Computed values

formula & symmetry & theory & atomic volume [Å3/atom] \\
\hline
NiPb$_2$Sn$_2$ & Immm, No. 71 & HSE & 25.5 \\